* SnSi7C8 (space group R3m), +1% biaxial strain in the (0001) plane: PET-OMAD-S (machine-learned potential) volume 11.2 Å³ per atom